DFT results

crystal; space group; system; functional; result
CaYSeS; R3m; (11-20) face, d_slab = 4.0 Å; r²SCAN; work function 2.4 eV
La3Au8Al3; P-1; -; MS-B86bl; density of states within about 0.4 eV of the Fermi level 0.494 states/eV per atom